First-principles data

With r2SCAN meta-GGA, we obtain for hexagonal pentavanadium trisilicide a lattice constant a of 7.086 Å and a lattice constant c of 4.798 Å. Measurements on it find a = 7.121, c = 4.832 Å (hexagonal, stabilized by carbon, boron or nitrogen).
With r2SCAN meta-GGA, we obtain for a silicon-for-carbon substitution in hexagonal Ta₄ZnC₂P [P6̄m2] (1 in every 8 substituted) a lattice constant a of 3.265 Å, a lattice constant c of 12.42 Å, a mean distance from the doped site to its 6 nearest neighbours of 2.376 Å and a change in volume per atom of 3.007 %.
Calculations on Sr3Ga3Ge2NbO14 [P321] with HSE06 hybrid DFT yield a lattice constant a of 8.409 Å and a lattice constant c of 5.118 Å.
Calculations on a carbon-for-nitrogen substitution (next to 3 Cr and 3 Ti) in monoclinic TiMo₂CrN₄ [Cm] (1 in every 16 substituted) with GGA-PBEsol (remark: doubtful: the cells may differ in a second way, such as a distortion that only some of them made, so their differences needn't come from the stated change) yield a lattice constant a of 4.872 Å, a lattice constant b of 2.813 Å, a lattice constant c of 10.89 Å, a mean distance from the doped site to its 6 nearest neighbours of 2.054 Å and a change in volume per atom of 0.201 %.
Calculations on an iron-for-molybdenum substitution in wolframite-type magnesium molybdate [P2/c] (1 in every 4 substituted) with r2SCAN meta-GGA yield a lattice constant a of 4.671 Å, a lattice constant b of 5.596 Å, a lattice constant c of 4.882 Å and a change in volume per atom of -2.302 %.
Calculations on InAuNiSn [C2/m] with r2SCAN meta-GGA yield a lattice constant a of 12.68 Å, a lattice constant b of 4.167 Å, a lattice constant c of 7.180 Å, a density of 10.38 g/cm³, a mean distance to the nearest neighbour of 2.624 Å and a β of the conventional cell of 124.4 °.
Calculations on InBNP [Cm] with r2SCAN meta-GGA yield a lattice constant a of 12.91 Å, a lattice constant b of 3.034 Å, a lattice constant c of 7.110 Å, a density of 4.471 g/cm³, a mean distance to the nearest neighbour of 1.793 Å and a β of the conventional cell of 114.5 °.
With GGA-PBEsol, we obtain for orthorhombic Ca₂MnNi₄Ge₃ [C222] (remark: not the ground state) a lattice constant a of 5.601 Å, a lattice constant b of 5.609 Å and a lattice constant c of 9.975 Å.
Calculations on a hafnium-for-scandium substitution in hexagonal delafossite ScCuO₂ (1 in every 8 substituted) with r2SCAN meta-GGA yield a lattice constant a of 3.220 Å, a lattice constant c of 11.40 Å, a mean distance from the doped site to its 6 nearest neighbours of 2.101 Å and a change in volume per atom of 0.681 %.
With HSE06 hybrid DFT, we obtain for tetragonal BeCu₂Br₄ [I4̄2m] a lattice constant a of 5.784 Å, a lattice constant c of 10.38 Å, a density of 4.356 g/cm³, a mean distance to the nearest neighbour of 2.274 Å and a shortest distance between two atoms of 2.190 Å.
Calculations on tetragonal CoNi₃Cu₂ [P4mm] with r2SCAN meta-GGA yield a lattice constant a of 2.473 Å, a lattice constant c of 10.65 Å, a density of 9.226 g/cm³, a mean distance to the nearest neighbour of 2.446 Å and a shortest distance between two atoms of 2.427 Å.
Calculations on monoclinic AlVO₄ (aluminum orthovanadate) [C2/m] with r2SCAN meta-GGA yield a lattice constant a of 11.68 Å, a lattice constant b of 3.606 Å, a lattice constant c of 6.349 Å, a density of 3.703 g/cm³, a mean distance to the nearest neighbour of 1.761 Å and a β of the conventional cell of 107.8 °.